Calculated properties

We ran transition-state theory on optB88-vdW//r2SCAN+rVV10 (no better than guessing on published processes) on the initial uptake of dicarbonyl(methylcyclopentadienyl)(nitrosyl)molybdenum with no inhibitor on a-Si3N4 with 4.3×10¹⁴ cm⁻² NH2 and 4.3×10¹⁴ cm⁻² NH versus a-SiO2 with 4.1×10¹⁴ cm⁻² OH (precursor gas at 10 Pa) (remark: r2SCAN+rVV10 missed its lab check on sticking probabilities; first steps on ideal surfaces, not a film's selectivity; one patch of a glass that a learned potential made; the slab has a lower form; this approach missed its lab check on selectivity) and found that its orders of magnitude by which the uptake rate on Si3N4 exceeds that on SiO2 at 250 °C is 1.0 and its orders of magnitude by which the uptake rate on Si3N4 exceeds that on SiO2 at 350 °C is 0.7.